{"compound": "TiSn3S6Se2", "space_group": "C2/m, monoclinic", "method": "PBEsol", "lowest optical phonon at the zone centre (negative if imaginary) [cm⁻¹]": -73.93}
{"compound": "As4Se2S", "space_group": "R-3m, rhombohedral", "system": "P = 1.5 GPa", "method": "rVV10", "lowest optical phonon at the zone centre (negative if imaginary) [cm⁻¹]": 32.43}
{"compound": "YLu3S8", "space_group": "P1, triclinic", "system": "constrained to the YSc3S8 lattice", "method": "r2SCAN", "lowest optical phonon at the zone centre (negative if imaginary) [cm⁻¹]": 64.47, "mean electronic relative permittivity": 6.752, "long-wavelength refractive index (mean over directions)": 2.598}
{"compound": "Ca2Pt2Cd", "space_group": "Immm, orthorhombic", "method": "PET-MAD-S 1.6 (machine-learned potential)", "lowest optical phonon at the zone centre (negative if imaginary) [cm⁻¹]": 67.18}
{"compound": "RaMg2SeS2", "space_group": "Immm, orthorhombic", "method": "r2SCAN", "lowest optical phonon at the zone centre (negative if imaginary) [cm⁻¹]": 58.45, "mean electronic relative permittivity": 4.772, "long-wavelength refractive index (mean over directions)": 2.184}
{"compound": "Hf3BN2", "space_group": "Immm, orthorhombic", "system": "ε_biax = -2.25% in the (001) plane, all other strains zero", "method": "r2SCAN", "lowest optical phonon at the zone centre (negative if imaginary) [cm⁻¹]": 134.3}
{"compound": "WMnFeAl", "space_group": "F-43m, cubic", "method": "optB88-vdW", "lowest optical phonon at the zone centre (negative if imaginary) [cm⁻¹]": 175.2}
{"compound": "ZrCuSiAs-type LaZnAsO", "space_group": "P4/nmm", "method": "r2SCAN", "lowest optical phonon at the zone centre (negative if imaginary) [cm⁻¹]": 59.85, "mean lattice thermal conductivity at 300 K [W/(m K)]": 6.394, "lattice thermal conductivity across the c axis at 300 K [W/(m K)]": 7.837, "mean lattice thermal conductivity at 300 K with a single isotope of each element [W/(m K)]": 6.446}
{"compound": "W4SiC2P", "space_group": "P-6m2", "method": "PET-OMAD-S (machine-learned potential)", "lowest optical phonon at the zone centre (negative if imaginary) [cm⁻¹]": 69.34}
{"compound": "LaTaN2Te", "space_group": "P4mm", "method": "r2SCAN", "lowest optical phonon at the zone centre (negative if imaginary) [cm⁻¹]": -28.38}
{"compound": "Mg2CdPd3Zn2", "space_group": "Immm, orthorhombic", "method": "SevenNet-0 (machine-learned potential)", "lowest optical phonon at the zone centre (negative if imaginary) [cm⁻¹]": 46.14}
{"compound": "CsRbLiInH6", "space_group": "P3m1", "system": "+1.6% biaxial strain in the (0001) plane, other dimensions held", "method": "PBEsol", "lowest optical phonon at the zone centre (negative if imaginary) [cm⁻¹]": 42.29, "mean electronic relative permittivity": 3.704, "long-wavelength refractive index (mean over directions)": 1.925, "birefringence (extraordinary less ordinary index)": 0.077}
{"compound": "ScYO4", "space_group": "Cm", "method": "PBEsol", "lowest optical phonon at the zone centre (negative if imaginary) [cm⁻¹]": 163.8, "mean electronic relative permittivity": 4.587, "mean lattice thermal conductivity at 300 K [W/(m K)]": 11.55, "mean lattice thermal conductivity at 300 K with a single isotope of each element [W/(m K)]": 11.55, "long-wavelength refractive index (mean over directions)": 2.142}
{"compound": "LaAu2Si2", "space_group": "I4/mmm, tetragonal", "method": "r2SCAN", "lowest optical phonon at the zone centre (negative if imaginary) [cm⁻¹]": 57.80}
{"compound": "TiCuB", "space_group": "Cmcm, orthorhombic", "method": "PBEsol", "lowest optical phonon at the zone centre (negative if imaginary) [cm⁻¹]": 186.8}
{"compound": "Cs2MoF5", "space_group": "P4/mmm, tetragonal", "system": "(001) in-plane biaxial strain of -0.75%", "method": "HSE06", "remark": "not the ground state", "lowest optical phonon at the zone centre (negative if imaginary) [cm⁻¹]": 40.34}
{"compound": "Hf2Pb", "space_group": "I4/mmm", "method": "LDA", "lowest optical phonon at the zone centre (negative if imaginary) [cm⁻¹]": 124.2}
{"compound": "Sr2FeO2F2", "space_group": "I4/mmm, tetragonal", "method": "PET-OMat-S (machine-learned potential)", "lowest optical phonon at the zone centre (negative if imaginary) [cm⁻¹]": 116.6}
{"compound": "Sr2Ru4Ge2AsP", "space_group": "Amm2, orthorhombic", "method": "PBEsol", "lowest optical phonon at the zone centre (negative if imaginary) [cm⁻¹]": 108.7}
{"compound": "NaTlS", "space_group": "P4/nmm", "method": "rev-vdW-DF2", "lowest optical phonon at the zone centre (negative if imaginary) [cm⁻¹]": 43.15}
{"compound": "RhCoP", "space_group": "F-43m", "method": "HSE06", "lowest optical phonon at the zone centre (negative if imaginary) [cm⁻¹]": 293.5}
{"compound": "CaMg2NP", "space_group": "P4/mmm, tetragonal", "method": "PET-OMAD-S (machine-learned potential)", "lowest optical phonon at the zone centre (negative if imaginary) [cm⁻¹]": -140.3}
{"compound": "NaRhTe2", "space_group": "R-3m", "method": "HSE06", "lowest optical phonon at the zone centre (negative if imaginary) [cm⁻¹]": 86.78}
{"compound": "Sc4Sb3Se", "space_group": "Cmmm, orthorhombic", "method": "r2SCAN", "lowest optical phonon at the zone centre (negative if imaginary) [cm⁻¹]": 75.85}